{"formula": "zinc-blende ZnS", "sg": "F-43m", "case": "-1.6% uniaxial strain along [001]", "xc": "Stillinger-Weber (force field)", "strain-induced change in total energy [meV per atom]": 0.853, "σ_uniaxial (tensile > 0) [GPa]": -0.863}
{"formula": "HfZrGe₂O₈", "sg": "No. 3", "case": "-1% (100) biaxial strain", "xc": "PBE", "strain-induced change in total energy [meV per atom]": 1.543, "average in-plane stress (tensile positive) [GPa]": -1.918}
{"formula": "Cs₄ClBr₃", "sg": "No. 65", "case": "-1% (001) biaxial strain", "xc": "PET-MAD-S 1.6 (machine-learned potential)", "strain-induced change in total energy [meV per atom]": 0.889, "average in-plane stress (tensile positive) [GPa]": -0.375}
{"formula": "ZrCoBi", "sg": "F-43m", "case": "-0.5% uniaxial strain along [001]", "xc": "PBE", "strain-induced change in total energy [meV per atom]": 0.335, "σ_uniaxial (tensile > 0) [GPa]": -1.064}
{"formula": "In2GaAsSb2", "sg": "Imm2", "case": "+3.6% biaxial strain in the (010) plane", "xc": "PBEsol", "strain-induced change in total energy [meV per atom]": 21.94, "average in-plane stress (tensile positive) [GPa]": 3.143}
{"formula": "Zr₄Ti₂NbN₇", "sg": "No. 166", "case": "+0.5% (0001) biaxial strain", "xc": "MACE-MPA-0 (machine-learned potential)", "strain-induced change in total energy [meV per atom]": 0.677, "average in-plane stress (tensile positive) [GPa]": 1.917}
{"formula": "Sr₂ScNbO₆", "sg": "No. 87", "case": "+1.5% uniaxial strain parallel to [100]", "xc": "MACE-MPA-0+D3(BJ) (machine-learned potential)", "strain-induced change in total energy [meV per atom]": 1.819, "σ_uniaxial (tensile > 0) [GPa]": 2.909}
{"formula": "Hf₃TiCN₃", "sg": "No. 99", "case": "+2% (110) biaxial strain", "xc": "r2SCAN", "remark": "doubtful", "strain-induced change in total energy [meV per atom]": 15.84}
{"formula": "GeSi₅N₈", "sg": "No. 166", "case": "+0.8% (0001) biaxial strain", "xc": "SevenNet-0+D3(BJ) (machine-learned potential)", "strain-induced change in total energy [meV per atom]": 2.754, "average in-plane stress (tensile positive) [GPa]": 6.288}
{"formula": "Co₄Cu₃Al₇", "sg": "No. 156", "case": "uniaxial [112̄0] strain of +1.6%, laterally clamped", "xc": "MACE-MPA-0 (machine-learned potential)", "strain-induced change in total energy [meV per atom]": 1.743, "σ_uniaxial (tensile > 0) [GPa]": 2.588}
{"formula": "BaPbTi₂O₆", "sg": "No. 38", "case": "-1.6% uniaxial strain parallel to [001]", "xc": "MACE-MPA-0 (machine-learned potential)", "strain-induced change in total energy [meV per atom]": 1.326, "σ_uniaxial (tensile > 0) [GPa]": -2.052}
{"formula": "TiWO₅", "sg": "No. 38", "case": "-1.2% (001) biaxial strain", "xc": "vdW-DF-C09", "strain-induced change in total energy [meV per atom]": 6.561, "average in-plane stress (tensile positive) [GPa]": -6.819}
{"formula": "boron monophosphide", "sg": "No. 194", "case": "-1% uniaxial strain parallel to [11̄00]", "xc": "LDA", "strain-induced change in total energy [meV per atom]": 1.985, "σ_uniaxial (tensile > 0) [GPa]": -3.986}
{"formula": "NbReSi₄", "sg": "No. 12", "case": "under biaxial strain of +2.4% in the (001) plane, other dimensions fixed", "xc": "PET-OMAD-S (machine-learned potential)", "strain-induced change in total energy [meV per atom]": 21.86, "average in-plane stress (tensile positive) [GPa]": 10.15}
{"formula": "Mo₁₀Ge₃Si₃", "sg": "No. 42", "case": "uniaxial [100] strain of -2.4%, laterally clamped", "xc": "MACE-MPA-0 (machine-learned potential)", "strain-induced change in total energy [meV per atom]": 9.672, "σ_uniaxial (tensile > 0) [GPa]": -9.318}
{"formula": "Zn2STe", "sg": "R3m", "case": "+2.25% uniaxial strain along [0001]", "xc": "Stillinger-Weber (force field)", "strain-induced change in total energy [meV per atom]": 3.648, "σ_uniaxial (tensile > 0) [GPa]": 2.131}